First-principles data

The recoil ejection of HfF from the surface of fluorinated monoclinic HfO2(-111) surface with 18.3 F atoms per nm² (kick along the outward normal to the group HfF as a whole with ligands that it shared with its neighbours, which has 3 Hf-O, 3 Hf-F and 1 F-Hf bonds to the surface and whose Hf lies 2.23 Å below the highest atom, 1.31 nm² cell at 0 K, one trajectory after a recoil of 22.28 eV, the departing fragment being the kicked atoms with any ligands that hung on them, less any that have broken away) was studied in r²SCAN molecular dynamics, where its rise of the departing fragment (at 262.76 fs) equals 6.54 Å.